DFT results

With PW91, we obtain for Ge3Sn3N8 (P-6, no. 174) an electron effective mass m* of 0.17 m_0. With DFT (LDA), we obtain for tetradymite-type Bi2Se2Te an electron effective mass m* of 0.11 m_0.